Simulation summary

crystal  space group  system  theory  remark  result
Ag3VO4  Cc  -  HSEsol  -  net magnetic moment 0.00 μB per atom
cadmium zinc telluride (CdZnTe<sub>2</sub>)  No. 115  -  r2SCAN+rVV10  -  volume 31.2 Å³ per atom
magnesium niobium silicide (MgNb<sub>2</sub>Si)  No. 86  -  r2SCAN  -  net magnetic moment 0.00 μB per atom
iron tin germanide (FeSn<sub>2</sub>Ge)  No. 136  -  r2SCAN  -  largest atomic moment 2.57 μB; magnetisation 0.35 T; size of the spin polarisation at Fermi level 12 %; lead of parallel spins over the best other order 125 meV per magnetic atom
copper aluminum arsenide (Cu<sub>3</sub>AlAs<sub>2</sub>)  No. 122  -  r2SCAN+rVV10  -  volume 15.8 Å³ per atom
Nb<sub>3</sub>Fe<sub>2</sub>Co<sub>4</sub>Al<sub>3</sub> intermetallic  No. 164  -  PBEsol  -  volume 12.7 Å³ per atom
copper manganese rhodium oxide (CuMnRh<sub>2</sub>O<sub>5</sub>)  No. 187  -  r2SCAN+U  -  formation energy -1.17 eV per atom
cobalt gold oxide (CoAuO<sub>2</sub>)  No. 166  (01-12)-oriented surface, no spin  r2SCAN  -  ionization potential 4.87 eV
YFe<sub>5</sub>CoNi<sub>3</sub>Si<sub>4</sub>  No. 46  -  r2SCAN  -  formation energy -0.37 eV per atom
zinc gallium germanide (Zn<sub>2</sub>Ga<sub>3</sub>Ge<sub>5</sub>)  No. 2  -  r2SCAN  -  density 5.88 g/cm³; energy above competing phases 53 meV/atom; cohesive energy 3.03 eV/atom; states at Fermi level 0.19 per eV per atom
GaGeCO6  P21/c  -  r2SCAN+rVV10  the magnetic order is undecided  largest atomic moment 0.57 μB; magnetisation 0.00 T; lead of parallel spins over the best other order 0.0 meV per magnetic atom
magnesium tin vanadium oxide (MgSn<sub>2</sub>VO<sub>6</sub>)  No. 146  -  r2SCAN+U  -  volume 11.5 Å³ per atom
Zn3RuO5  Pmma  -  r2SCAN  -  formation energy -1.44 eV per atom
In<sub>4</sub>C<sub>4</sub>PH<sub>12</sub>ClF<sub>12</sub>  No. 8  -  r2SCAN  -  volume 11.0 Å³ per atom
HfFe4As4  P-3m1  -  r2SCAN+rVV10  -  volume 16.3 Å³ per atom
Nb4SiC3  P63/mmc  -  isotropic Eliashberg theory in r2SCAN  -  superconducting temperature by isotropic Eliashberg theory in r2SCAN 10.7 K